First-principles data

When a surface Ti atom (bonded to 5 O, and to O of the adsorbate; 1.6 Å below the adsorbate-free surface's top heavy atom) beside intact adsorbed acetylacetone (enol) on hydroxylated anatase TiO2(001), with 4.7 terminal OH per nm² (coverage 0.78 per nm²) is calculated with r²SCAN on r²SCAN+rVV10 geometries (remark: the real surface's full reconstruction is left out; less sure, as electrons probably drifted into a level that the hole pulls down), the Bader charge of Ti with the core hole (hole charge included) is 2.13 e.